DFT results

compound	system	functional	remark	result
Ge_Ga-substituted α-Ga2O3 (R-3c) at an Ge fraction of 1.56% on the Ga site, 6.5×10²⁰ cm⁻³	neutral dopants on a regular lattice, r2SCAN cell of the dopant-free crystal, SOC off	LAK on r²SCAN geometries	the same calculation in HSE06 missed its lab check	conductivity effective mass along c (pristine host, rigid-band model, same electron density) 0.389 m₀; rigid-band optical mass m*_opt perpendicular to c of the undoped crystal at matched electron density 0.371 m₀
isolated HfO2(011) slab of 5 cation layers cleaved from the bulk polar orthorhombic Pmn21 phase	indexed on a 3.4 × 5.1 × 3.8 Å cell, at -1.5% biaxial strain, bare, faces named by its polarization as cut	PBEsol on r²SCAN+rVV10 geometries	not checked against measurements	ΔE_bulk of the parent crystal at the same strain vs. the strain-free m-phase (P21/c) 132.4 meV per cation
amorphous GaZnO_x (Ga/Zn = 5/1)	O atom (of a hydroxyl; neighbours Ga at 1.89 Å (which has 5 O), Ga at 1.89 Å (4 O); H at 1.001 Å; 1.0 Å from the defect) at interstitial H (charge -1; as a hydroxyl; nearest metals Ga at 2.4 Å, Ga at 2.5 Å, Ga at 2.5 Å, Ga at 2.6 Å and Zn at 2.6 Å)	LAK on r²SCAN geometries	such values missed their lab check; a learned potential made the glass; metals trap two of the electrons; includes a lasting rearrangement of the glass	¹⁷O NMR quadrupolar coupling parameter C_Q 6.92 MHz; quadrupolar asymmetry 0.35
amorphous In-Ga-Zn oxide (In:Ga:Zn = 2:1:2)	O atom (bonded to 2 In and 1 Zn; 3.13 Å from the defect) at an O vacancy (charge 0; the missing O was bonded to 3 In and 1 Zn; nearest metals In at 1.7 Å, Zn at 1.8 Å, In at 2.1 Å, In at 2.6 Å and Zn at 3.5 Å)	r2SCAN meta-GGA	such values missed their lab check; a learned potential made the glass	¹⁷O NMR quadrupolar coupling parameter C_Q 3.14 MHz; quadrupolar asymmetry 0.76
amorphous InGaZnO_x (In/Ga/Zn molar ratio 4/1/1)	In atom (bonded to 5 O; 2.77 Å from the defect) at an O vacancy (charge +2; the missing O was bonded to 2 In and 1 Ga; nearest metals In at 2.3 Å, Ga at 2.6 Å, In at 2.8 Å, Zn at 3.0 Å and In at 3.8 Å)	LAK on r²SCAN geometries	such values missed their lab check, which had only other elements; a learned potential made the glass	C_Q(¹¹⁵In) 449 MHz
amorphous In-Zn oxide (In:Zn = 2:1)	O atom (bonded to 2 In and 2 Zn; 3.34 Å from the defect) at an O vacancy (charge 0; the missing O was bonded to 3 In and 1 Zn; nearest metals In at 1.7 Å, In at 2.2 Å, Zn at 2.3 Å, In at 2.7 Å and Zn at 3.4 Å)	r2SCAN meta-GGA	such values missed their lab check; a learned potential made the glass; it may ionize in a larger cell	¹⁷O NMR quadrupolar coupling parameter C_Q 2.14 MHz; quadrupolar asymmetry 0.83
gas-phase reaction ZnCl2 + CH3CH(CH3)OH → Zn(CH3CH(CH3)O)Cl + HCl	-	collision-limit rate theory on r²SCAN-D4//ωB97X-D3(BJ)	the same calculation in ωB97M-V missed its lab check on rates; no saddle was found, and the real rate may be far lower	log10 k∞ at 100 °C (upper limit, k∞ in cm³ molecule⁻¹ s⁻¹) -21.1; log10 k∞ at 200 °C (upper limit, k∞ in cm³ molecule⁻¹ s⁻¹) -18.7; log10 k∞ at 300 °C (upper limit, k∞ in cm³ molecule⁻¹ s⁻¹) -17.2; log10 k∞ at 400 °C (upper limit, k∞ in cm³ molecule⁻¹ s⁻¹) -16.1
amorphous InGaO_x (In/Ga = 2/1)	In atom (neighbours O at 2.07, 2.11, 2.30, 2.30 and 2.55 Å; H at 1.76 Å; nearest metal In at 3.03 Å; 1.76 Å from the defect) at an O vacancy holding one H (charge -1; as H on metal; the missing O was bonded to 2 In and 1 Ga; nearest metals In at 1.6 Å, Ga at 1.8 Å, In at 2.2 Å, In at 3.5 Å and In at 3.5 Å)	r²SCAN ΔSCF	not checked against measurements; a learned potential made the glass; it may ionize in a larger cell; metals trap two of the electrons, and in HSE06 such forms are almost never as stable as charge +1; without the cell's charged background, about 0.2 eV higher per unit of positive charge	In 3d chemical shift in binding energy, referenced to the average of all In sites in the defect-free film -0.09 eV